DFT results

compound & symmetry & system & method & remark & result \\
\hline
TiIrRhAl & Imm2, #44 & - & DFT-HSE06 & - & theoretical band gap 0.00 eV \\
CaTlI$_3$ & P2$_1$/m, #11 & two-dimensional structure, thickness of 4 layers & HISS+SOC & - & electron affinity (EA) 2.71 eV \\
CdSn$_6$ZnO$_8$ & Pm, #6 & neutral oxygen vacancy (V$_\text{O}$) (site 6 of 8), 32-atom cell, chemical potentials of the pure elements & rVV10 & - & E$_{form}$ 2.70 eV \\
(100) Na$_5$HCl$_4$ surface & I4/mmm, #139 & slab thickness = 3.9 Å & TASK & - & VBM depth below vacuum 5.59 eV \\
(110) VPt$_4$Pd$_2$ surface & C2/m, #12 & slab thickness = 3.5 Å & DFT-r2SCAN & - & work function φ 4.89 eV \\
(001) Cu$_3$ZnAl$_2$ surface & Imma, #74 & slab thickness = 18.8 Å & DFT-HSE06 & doubtful & work function φ 4.73 eV \\
(010) Ag$_6$ZnGa$_5$ surface & C2/m, #12 & slab thickness = 8.7 Å & DFT (LDA) & doubtful: it includes the strain energy of another functional's geometry & surface formation energy 0.93 J/m^2 \\
Co$_2$HfSi$_2$ & I4/mmm, #139 & - & rev-vdW-DF2 & - & density of electronic states g(E) within roughly 0.4 eV on either side of the Fermi level 0.531 states/eV per atom \\
AuGa$_2$Se$_4$ & P$\bar{4}$2m, #111 & - & HSE12s & - & density of electronic states g(E) within roughly 0.4 eV on either side of the Fermi level 0.391 states/eV per atom \\
TiNi$_{12}$Sb$_3$ & P4/mmm, #123 & - & SevenNet-l3i5 (machine-learned potential) & - & heat of formation -0.26 eV per atom \\
Ti3SiGe2 & P63/mmc & neutral Ti vacancy (next to 6 Ge), 36-atom cell & DFT-r2SCAN & - & average nearest-neighbor outward relaxation at the defect site -0.156 angstrom; maximum displacement of a host atom from its unrelaxed position 0.157 angstrom \\
(11$\bar{2}$0) YNiCuZn surface & R3m, #160 & slab thickness = 6.2 Å & DFT (LDA) & - & density of electronic states g(E) within roughly 0.2 eV on either side of the Fermi level 0.508 states/eV per atom \\
(100) CoNi$_3$Cu$_2$ surface & Pmn2$_1$, #31 & slab thickness = 3.7 Å & DFT-PBEsol & - & theoretical band gap 0.00 eV \\
Zr2AuC & P21/m & neutral Au vacancy, 32-atom cell & DFT-PBEsol & - & density of electronic states g(E) within roughly 0.4 eV on either side of the Fermi level 0.599 states/eV per atom \\
TaMoS$_2$Te$_2$ & Pm, #6 & neutral hydrogen interstitial (H$_\text{i}$), calculated in a cell of 24 atoms & rVV10 & doubtful: the average over energy may be far from the value at the Fermi level itself, and can even change the other way & density of electronic states g(E) within roughly 0.4 eV on either side of the Fermi level 0.520 states/eV per atom \\
In3Ga2P2As3 & Cm & (010) surface, 4.1 Å film & DFT-PBEsol & - & surface formation energy 0.52 J/m^2 \\